According to PW91, ordered Ga0.5Al0.5N (space group P4/mmm, tetragonal) ([110] axis strained uniaxially by +1.5%) has a computed Eg (direct) of 2.036 eV.
According to PET-OMAD-S (machine-learned potential), ordered Al0.25In0.75 (space group Pm-3m, cubic) has a formation enthalpy of 0.1 eV/atom.